Calculations on the ligand transfer F* + SiCl(CH3)3 → Cl* + SiF(CH3)3, which hands Cl to a top Si atom (originally bonded to 3 O and 1 F) on F-covered α-cristobalite SiO2(101), 4.9 F per nm² (1.63 nm² supercell) with transition-state theory on ωB97M-V//r2SCAN+rVV10 with a CCSD(T) cluster correction (remark: r2SCAN+rVV10 missed its lab check on barriers) yield a common logarithm of the reaction frequency per free site in s⁻¹ at 150 °C, gas supplied at 1 Torr of -20.3, a common logarithm of the reaction frequency per free site in s⁻¹ at 250 °C, gas supplied at 1 Torr of -16.4, a common logarithm of the reaction frequency per free site in s⁻¹ at 350 °C, gas supplied at 1 Torr of -13.7, a base-10 logarithm of the forward rate constant in s⁻¹ at 150 °C, with the adsorbed state as the initial state of -13.7, a base-10 logarithm of the forward rate constant in s⁻¹ at 250 °C, with the adsorbed state as the initial state of -8.9 and a base-10 logarithm of the forward rate constant in s⁻¹ at 350 °C, with the adsorbed state as the initial state of -5.6.
Calculations on the reaction Si3H8(g) → Si3H7* + H* (dissociative adsorption) at two bonded surface atoms (bare Si and bare Si) on otherwise passivated Si(110):H surface (cell area 1.25 nm²) with transition-state theory on HSE06-D3(BJ)//r2SCAN+rVV10 with a CCSD(T) cluster correction (remark: r2SCAN+rVV10 missed its lab check on barriers) yield a log10 of the number of barrier crossings per second per free site from the gas at 1 Torr and 400 °C of 0.6, a log10 of the number of barrier crossings per second per free site from the gas at 1 Torr and 600 °C of 0.5, a log10 of the number of barrier crossings per second per free site from the gas at 1 Torr and 800 °C of 0.5, a log10 of the number of barrier crossings per second per free site from the gas at 1 Torr and 1000 °C of 0.5, a log_10 k(400 °C) for barrier crossing by the adsorbed reactant (k in s⁻¹) of 8.3 and a log_10 k(600 °C) for barrier crossing by the adsorbed reactant (k in s⁻¹) of 9.2.
With transition-state theory on HSE06-D3(BJ)//r2SCAN+rVV10, we obtain for the reaction SiCl2(g) + H* → SiHCl2* (insertion in a surface bond) at a surface Si atom on H-covered Si(001)-2×1, with one Ge atom just under the site (2.36 nm² cell) (remark: not checked against measurements) a log10 of the number of barrier crossings per second per free site from the gas at 1 Torr, 400 °C of 2.2, a log10 of the number of barrier crossings per second per free site from the gas at 1 Torr, 600 °C of 2.1, a log10 of the number of barrier crossings per second per free site from the gas at 1 Torr, 800 °C of 2.0, a log10 of the number of barrier crossings per second per free site from the gas at 1 Torr, 1000 °C of 2.0, a base-10 logarithm of the rate constant (s⁻¹) at 400 °C, with the adsorbed state as the initial state of 6.7 and a base-10 logarithm of the rate constant (s⁻¹) at 600 °C, with the adsorbed state as the initial state of 8.0.